| compound | space group | method | average volume per atom [A^3/atom] |
|---|---|---|---|
| DyScP2 | R-3m | DFT-r2SCAN | 20.7 |
| NH4NaLi2Lu3Be2F17 | #159 | DFT-r2SCAN | 10.8 |
| VTaC | #62 | DFT-r2SCAN | 12.3 |
| HfRuRh2In2 | P3m1 | DFT-r2SCAN | 16.5 |